PbAt2 (#186) by r²SCAN+SOC -> hole eff. mass (directional harmonic avg.) 0.184 m_0
Ta4SiC2As (#187) by DFT-PBEsol -> bulk modulus B 239 GPa
WNbSeTe3 (#156) by hybrid DFT (HSE06) -> electronic DOS in a window of about ±0.2 eV centered on the Fermi energy 0.444 states/eV per atom
Al4Pd5Mg (#123) by DFT (r2SCAN) -> electronic DOS in a window of about ±0.2 eV centered on the Fermi energy 0.320 states/eV per atom
Sn2CdPbSe4 (#47), +2.25% shear strain between [100] and [010] by sX-LDA -> calculated E_gap 0.00 eV
ordered Mg0.2Cd0.8Te0.4S0.6 (#8) by BEEF-vdW -> enthalpy of formation -0.69 eV per atom
trigonal Se (#152), -3% biaxial strain in the (0001) plane by PBEsol on HSE06 bands + spin-orbit coupling -> directionally averaged electron mobility at 300 K 524.3 cm2/V·s, average electron mobility in the strained plane at 300 K 366.3 cm2/V·s, electron mobility μ_⊥ (perpendicular to the strained plane, T = 300 K) 840.5 cm2/V·s, hole mobility μ_h at 300 K (averaged over directions) 70.48 cm2/V·s, average μ_h in the strain plane at 300 K 46.09 cm2/V·s, mobility of holes along the normal to the strained plane at T = 300 K 119.3 cm2/V·s [experimental value: unstrained Se (P3121): electron mobility 2 cm²/(V s) (293 K); unstrained Se (trigonal, P3121): hole mobility 5 cm²/(V s) (approximate value)]
AgLiPtSb (#216), on the lattice of PtPdAgSb by HISS+SOC -> electronic DOS in a window of about ±0.2 eV centered on the Fermi energy 0.258 states/eV per atom, ⟨v_F⟩ 9.308 10⁵ m/s
ordered Cs0.5Rb0.5AuTeSe2 (#5) by r²SCAN+D3(BJ)-ATM -> enthalpy of formation -0.55 eV per atom
Sn2BaS3 (#15) by DFT-PBEsol -> S-wave velocity of the polycrystalline material 1.394 km/s, Debye temperature Θ_D from the average sound velocity 148.7 K
MoSrF6 (#149) by PBEsol+SOC -> largest local magnetic moment (spin contribution) 1.672 Bohr magnetons, largest magnitude of the atomic orbital moment μ_L 0.263 Bohr magnetons
Ag4Ti3Sc (#107), on the lattice of Zr3ScAg4 by DFT (r2SCAN) -> average distance from each atom to its closest neighbor 2.921 Å, mean distance between the titanium site and the 14 closest atoms 3.160 Å